Simulation summary

Compound	Space group	Case	Functional	Result
PtTa2S3Se3	P3m1, #156	-	rVV10	C33 44.24 GPa; C44 12.93 GPa; Hill-averaged Poisson ratio 0.262
ordered Cd0.75Hg0.25Te	R3m, #160	-	DFT-HSE06	lowest optical phonon frequency at Γ (imaginary shown as negative) 21.88 cm^-1
AuGaS2	R-3m	-	DFT-PBEsol	lowest optical phonon frequency at Γ (imaginary shown as negative) 66.53 cm^-1; average ε_∞ 9.492; n_∞ (orientational average) 3.081
ordered Mg0.5Hg0.5Se0.75Te0.25	P3m1, #156	-	DFT-PBEsol	lowest optical phonon frequency at Γ (imaginary shown as negative) 19.85 cm^-1
intermetallic NbFe5	F-43m, #216	pressure: 6 GPa	r²SCAN+rVV10	density of electronic states g(E) within roughly 0.2 eV on either side of the Fermi level 0.646 states/eV per atom; DOS spin polarization near E_F -34.81 %; maximum spin magnetic moment on a single atom 3.047 μ_B
Ag2HgSnS3Se	Cm, #8	uniaxial strain ε = +2% along [010]	BEEF-vdW	average volume per atom 27.3 Å^3/atom
rhenium tin germanide (Re3SnGe2)	P6/mmm, #191	-	HSE12s	computed band gap 0.00 eV
Ba2CuO2F	R-3m, #166	-1% isotropic strain within the (0001) plane	DFT-r2SCAN	ε(0) 10.9